r²SCAN run on cubic GaAs [#216], As-site Ga at a perfect 60° dislocation with As core, Burgers vector 1/2⟨110⟩, line along ⟨110⟩, glide plane (111), core structure: glide set, with a 5/7 ring and a single period, one defect per 16.0 Å of line (remark: this method missed its lab check in Si) finished: defect–dislocation binding energy at midgap EF, q = 0 at the core and q = -1 in the bulk, positive for attraction = 1.96 eV, defect–dislocation interaction energy at defect charge q = +1, with attraction counted as positive = 2.62 eV, defect–dislocation interaction energy at defect charge q = 0, with attraction counted as positive = 2.23 eV